First-principles data

crystal  space group  case  method  remark  result
L10 PtZn  -  r2SCAN structure  r2SCAN+SOC  -  ballistic conductance per area (across the (001) plane) 0.817 ×10¹⁵ S/m²; ballistic conductance per area (across the (100) plane) 0.640 ×10¹⁵ S/m²; ballistic conductance per area (across the (110) plane) 0.584 ×10¹⁵ S/m²; ballistic conductance per area (across the (101) plane) 0.693 ×10¹⁵ S/m²; ballistic conductance per area (across the (111) plane) 0.651 ×10¹⁵ S/m²
CsCl-type LaIn  -  r2SCAN structure  r2SCAN  the lattice has imaginary phonons at 295 K in one or more functionals  ballistic conductance per area (across the (001) plane) 0.228 ×10¹⁵ S/m²; ballistic conductance per area (across the (110) plane) 0.233 ×10¹⁵ S/m²; ballistic conductance per area (across the (111) plane) 0.228 ×10¹⁵ S/m²
fluorite-type PtGa2  Fm-3m  r2SCAN structure  r2SCAN  -  ballistic conductance per area (across the (001) plane) 0.942 ×10¹⁵ S/m²; ballistic conductance per area (across the (110) plane) 0.892 ×10¹⁵ S/m²; ballistic conductance per area (across the (111) plane) 0.937 ×10¹⁵ S/m²
CoIn3 intermetallic  P42/mnm  r2SCAN structure  HSE06  -  ballistic conductance per area (across the (001) plane) 0.175 ×10¹⁵ S/m²; ballistic conductance per area (across the (100) plane) 0.169 ×10¹⁵ S/m²; ballistic conductance per area (across the (110) plane) 0.162 ×10¹⁵ S/m²; ballistic conductance per area (across the (101) plane) 0.166 ×10¹⁵ S/m²; ballistic conductance per area (across the (111) plane) 0.168 ×10¹⁵ S/m²
CaHg3 intermetallic  P63/mmc  r2SCAN structure  r2SCAN  -  ballistic conductance per area (across the (0001) plane) 0.627 ×10¹⁵ S/m²; ballistic conductance per area (across the (10-10) plane) 0.553 ×10¹⁵ S/m²; ballistic conductance per area (across the (11-20) plane) 0.571 ×10¹⁵ S/m²; ballistic conductance per area (across the (10-11) plane) 0.615 ×10¹⁵ S/m²
hcp Ru  P63/mmc  r2SCAN structure  r2SCAN  -  ballistic conductance per area (across the (0001) plane) 1.68 ×10¹⁵ S/m²; ballistic conductance per area (across the (10-10) plane) 1.42 ×10¹⁵ S/m²; ballistic conductance per area (across the (11-20) plane) 1.47 ×10¹⁵ S/m²; ballistic conductance per area (across the (10-11) plane) 1.62 ×10¹⁵ S/m²
calcium silver nitride (Ca6Ag16N)  Im-3m  r2SCAN structure  r2SCAN+SOC  -  ballistic conductance per area (across the (001) plane) 0.285 ×10¹⁵ S/m²; ballistic conductance per area (across the (110) plane) 0.275 ×10¹⁵ S/m²; ballistic conductance per area (across the (111) plane) 0.278 ×10¹⁵ S/m²
Au3Cd intermetallic  Pm-3m  -  HSE06  not checked against measurements  ballistic conductance per area (across the (001) plane) 0.823 ×10¹⁵ S/m²; ballistic conductance per area (across the (110) plane) 0.869 ×10¹⁵ S/m²; ballistic conductance per area (across the (111) plane) 0.840 ×10¹⁵ S/m²; ballistic conductance per area (mean over all planes) 0.844 ×10¹⁵ S/m²
Pd5InAs  P4/mmm  r2SCAN structure  r2SCAN+SOC  -  ballistic conductance per area (across the (001) plane) 0.266 ×10¹⁵ S/m²; ballistic conductance per area (across the (100) plane) 0.204 ×10¹⁵ S/m²; ballistic conductance per area (across the (110) plane) 0.216 ×10¹⁵ S/m²; ballistic conductance per area (across the (101) plane) 0.223 ×10¹⁵ S/m²; ballistic conductance per area (across the (111) plane) 0.220 ×10¹⁵ S/m²
LaOs2B2  Fddd  r2SCAN structure, axes a < b < c  LAK  -  ballistic conductance per area (across the (111) plane) 0.278 ×10¹⁵ S/m²
full-Heusler Au2ScAl  -  -  r2SCAN  not checked against measurements; the lattice has imaginary phonons at 295 K in one or more functionals  ballistic conductance per area (across the (001) plane) 0.689 ×10¹⁵ S/m²; ballistic conductance per area (across the (110) plane) 0.717 ×10¹⁵ S/m²; ballistic conductance per area (across the (111) plane) 0.764 ×10¹⁵ S/m²; ballistic conductance per area (mean over all planes) 0.724 ×10¹⁵ S/m²
calcium nickel germanide (CaNiGe2)  Cmcm  r2SCAN structure, axes c < a < b  r2SCAN+SOC  -  ballistic conductance per area (across the (001) plane) 0.651 ×10¹⁵ S/m²; ballistic conductance per area (across the (100) plane) 0.541 ×10¹⁵ S/m²; ballistic conductance per area (across the (010) plane) 0.420 ×10¹⁵ S/m²; ballistic conductance per area (across the (110) plane) 0.541 ×10¹⁵ S/m²; ballistic conductance per area (across the (101) plane) 0.598 ×10¹⁵ S/m²; ballistic conductance per area (across the (011) plane) 0.641 ×10¹⁵ S/m²
beta-TiCu4  -  r2SCAN structure, axes b < a < c  PBEsol  -  ballistic conductance per area (across the (001) plane) 0.445 ×10¹⁵ S/m²; ballistic conductance per area (across the (100) plane) 0.453 ×10¹⁵ S/m²; ballistic conductance per area (across the (010) plane) 0.550 ×10¹⁵ S/m²; ballistic conductance per area (across the (110) plane) 0.510 ×10¹⁵ S/m²; ballistic conductance per area (across the (101) plane) 0.444 ×10¹⁵ S/m²; ballistic conductance per area (across the (011) plane) 0.531 ×10¹⁵ S/m²
LiIrIn2 intermetallic  Fm-3m  -  RPBE  not checked against measurements  ballistic conductance per area (across the (001) plane) 0.757 ×10¹⁵ S/m²; ballistic conductance per area (across the (110) plane) 0.729 ×10¹⁵ S/m²; ballistic conductance per area (across the (111) plane) 0.742 ×10¹⁵ S/m²; ballistic conductance per area (mean over all planes) 0.742 ×10¹⁵ S/m²
thallium copper sulfide (TlCu4S3)  P4/mmm  r2SCAN structure  r2SCAN  -  ballistic conductance per area (across the (001) plane) 0.134 ×10¹⁵ S/m²; ballistic conductance per area (across the (100) plane) 0.328 ×10¹⁵ S/m²; ballistic conductance per area (across the (110) plane) 0.295 ×10¹⁵ S/m²; ballistic conductance per area (across the (101) plane) 0.308 ×10¹⁵ S/m²; ballistic conductance per area (across the (111) plane) 0.287 ×10¹⁵ S/m²
Mg3Au  P-3c1  r2SCAN structure  r2SCAN  -  ballistic conductance per area (across the (0001) plane) 0.401 ×10¹⁵ S/m²; ballistic conductance per area (across the (10-10) plane) 0.470 ×10¹⁵ S/m²; ballistic conductance per area (across the (11-20) plane) 0.484 ×10¹⁵ S/m²; ballistic conductance per area (across the (10-11) plane) 0.460 ×10¹⁵ S/m²
D022-TiGa3  -  -  RPBE  not checked against measurements  ballistic conductance per area (across the (001) plane) 0.474 ×10¹⁵ S/m²; ballistic conductance per area (across the (100) plane) 0.531 ×10¹⁵ S/m²; ballistic conductance per area (across the (110) plane) 0.483 ×10¹⁵ S/m²; ballistic conductance per area (across the (101) plane) 0.531 ×10¹⁵ S/m²; ballistic conductance per area (across the (111) plane) 0.488 ×10¹⁵ S/m²; ballistic conductance per area (mean over all planes) 0.506 ×10¹⁵ S/m²
body-centered cubic Ta  -  -  TASK  not checked against measurements  ballistic conductance per area (across the (001) plane) 1.74 ×10¹⁵ S/m²; ballistic conductance per area (across the (110) plane) 1.68 ×10¹⁵ S/m²; ballistic conductance per area (across the (111) plane) 1.68 ×10¹⁵ S/m²; ballistic conductance per area (mean over all planes) 1.70 ×10¹⁵ S/m²
cubic NiP2  Pa-3  r2SCAN structure  r2SCAN  its Fermi surface is small, so slight doping could change this greatly; it has a gap, or nearly one, in some functional, so may be no metal  ballistic conductance per area (across the (001) plane) 0.0351 ×10¹⁵ S/m²; ballistic conductance per area (across the (110) plane) 0.0352 ×10¹⁵ S/m²; ballistic conductance per area (across the (111) plane) 0.0352 ×10¹⁵ S/m²
L21 Cu2ZrAl  -  -  HSE06  not checked against measurements  ballistic conductance per area (across the (001) plane) 0.559 ×10¹⁵ S/m²; ballistic conductance per area (across the (110) plane) 0.599 ×10¹⁵ S/m²; ballistic conductance per area (across the (111) plane) 0.634 ×10¹⁵ S/m²; ballistic conductance per area (mean over all planes) 0.602 ×10¹⁵ S/m²
zirconium platinum germanide (ZrPtGe)  Pnma  r2SCAN structure, axes b < a < c  LAK  its Fermi surface is small, so slight doping could change this greatly  ballistic conductance per area (across the (001) plane) 0.0388 ×10¹⁵ S/m²; ballistic conductance per area (across the (100) plane) 0.0350 ×10¹⁵ S/m²; ballistic conductance per area (across the (010) plane) 0.0517 ×10¹⁵ S/m²; ballistic conductance per area (across the (110) plane) 0.0489 ×10¹⁵ S/m²; ballistic conductance per area (across the (101) plane) 0.0378 ×10¹⁵ S/m²; ballistic conductance per area (across the (011) plane) 0.0493 ×10¹⁵ S/m²
BaPb intermetallic  Cmcm  r2SCAN structure, axes c < a < b  r2SCAN+SOC  -  ballistic conductance per area (across the (001) plane) 0.156 ×10¹⁵ S/m²; ballistic conductance per area (across the (100) plane) 0.119 ×10¹⁵ S/m²; ballistic conductance per area (across the (010) plane) 0.0569 ×10¹⁵ S/m²; ballistic conductance per area (across the (110) plane) 0.114 ×10¹⁵ S/m²; ballistic conductance per area (across the (101) plane) 0.145 ×10¹⁵ S/m²; ballistic conductance per area (across the (011) plane) 0.148 ×10¹⁵ S/m²
CrB-type CaSi  Cmcm  -  RPBE  not checked against measurements  ballistic conductance per area (across the (111) plane) 0.310 ×10¹⁵ S/m²; ballistic conductance per area (mean over all planes) 0.275 ×10¹⁵ S/m²
ZrPtGa intermetallic  P-62m  r2SCAN structure  r2SCAN+SOC  -  ballistic conductance per area (across the (0001) plane) 0.528 ×10¹⁵ S/m²; ballistic conductance per area (across the (10-10) plane) 0.0557 ×10¹⁵ S/m²; ballistic conductance per area (across the (11-20) plane) 0.0555 ×10¹⁵ S/m²; ballistic conductance per area (across the (10-11) plane) 0.456 ×10¹⁵ S/m²
rock salt SnAs  Fm-3m  -  RPBE  not checked against measurements  ballistic conductance per area (across the (001) plane) 0.673 ×10¹⁵ S/m²; ballistic conductance per area (across the (110) plane) 0.775 ×10¹⁵ S/m²; ballistic conductance per area (across the (111) plane) 0.821 ×10¹⁵ S/m²; ballistic conductance per area (mean over all planes) 0.762 ×10¹⁵ S/m²
Mg3In intermetallic  P63/mmc  r2SCAN structure  PBEsol  -  ballistic conductance per area (across the (0001) plane) 0.762 ×10¹⁵ S/m²; ballistic conductance per area (across the (10-10) plane) 0.712 ×10¹⁵ S/m²; ballistic conductance per area (across the (11-20) plane) 0.732 ×10¹⁵ S/m²; ballistic conductance per area (across the (10-11) plane) 0.760 ×10¹⁵ S/m²
yttrium osmium boride (Y3Os8B6)  Fmmm  r2SCAN structure, axes a < b < c  r2SCAN  -  ballistic conductance per area (across the (001) plane) 0.473 ×10¹⁵ S/m²; ballistic conductance per area (across the (100) plane) 0.491 ×10¹⁵ S/m²; ballistic conductance per area (across the (010) plane) 0.438 ×10¹⁵ S/m²; ballistic conductance per area (across the (110) plane) 0.482 ×10¹⁵ S/m²; ballistic conductance per area (across the (101) plane) 0.491 ×10¹⁵ S/m²; ballistic conductance per area (across the (011) plane) 0.467 ×10¹⁵ S/m²
HgCd2 intermetallic  I4/mmm  r2SCAN structure  r2SCAN  -  ballistic conductance per area (across the (001) plane) 0.675 ×10¹⁵ S/m²; ballistic conductance per area (across the (100) plane) 0.660 ×10¹⁵ S/m²; ballistic conductance per area (across the (110) plane) 0.671 ×10¹⁵ S/m²; ballistic conductance per area (across the (101) plane) 0.687 ×10¹⁵ S/m²; ballistic conductance per area (across the (111) plane) 0.688 ×10¹⁵ S/m²
α-Zr  P63/mmc  r2SCAN structure  LAK  -  ballistic conductance per area (across the (0001) plane) 0.559 ×10¹⁵ S/m²; ballistic conductance per area (across the (10-10) plane) 0.461 ×10¹⁵ S/m²; ballistic conductance per area (across the (11-20) plane) 0.476 ×10¹⁵ S/m²; ballistic conductance per area (across the (10-11) plane) 0.493 ×10¹⁵ S/m²
YZnSn intermetallic  P63/mmc  r2SCAN structure  r2SCAN+SOC  -  ballistic conductance per area (across the (0001) plane) 0.0925 ×10¹⁵ S/m²; ballistic conductance per area (across the (10-10) plane) 0.145 ×10¹⁵ S/m²; ballistic conductance per area (across the (11-20) plane) 0.145 ×10¹⁵ S/m²; ballistic conductance per area (across the (10-11) plane) 0.145 ×10¹⁵ S/m²
L12 CuAu3  -  r2SCAN structure  HSE06  -  ballistic conductance per area (across the (001) plane) 0.670 ×10¹⁵ S/m²; ballistic conductance per area (across the (110) plane) 0.712 ×10¹⁵ S/m²; ballistic conductance per area (across the (111) plane) 0.699 ×10¹⁵ S/m²
gamma TiAl  -  -  r2SCAN+SOC  not checked against measurements  ballistic conductance per area (across the (001) plane) 0.707 ×10¹⁵ S/m²; ballistic conductance per area (across the (100) plane) 0.838 ×10¹⁵ S/m²; ballistic conductance per area (across the (110) plane) 0.852 ×10¹⁵ S/m²; ballistic conductance per area (across the (101) plane) 0.838 ×10¹⁵ S/m²; ballistic conductance per area (across the (111) plane) 0.853 ×10¹⁵ S/m²; ballistic conductance per area (mean over all planes) 0.827 ×10¹⁵ S/m²